DFT results

GGA-PBEsol gives tetragonal CsNaZn$_{2}$AsP in P4mm (SL with (m, n) = (1, 1)) a formation energy of -0.39 eV per atom.
SevenNet-0 (machine-learned potential) predicts that monoclinic Hf$_{2}$ZrTiSi$_{4}$ in Pm has a formation energy of -0.85 eV per atom.
r²SCAN gives Nb2Cd3Ir3 in R-3m (2 + 2 superlattice) a formation energy of -0.12 eV per atom.
PET-MAD-S 1.6 (machine-learned potential) gives tetragonal Ca$_{2}$LiCdGa$_{6}$ in P$\bar{4}$m2 (SL with (m, n) = (2, 2)) a formation energy of -0.43 eV per atom.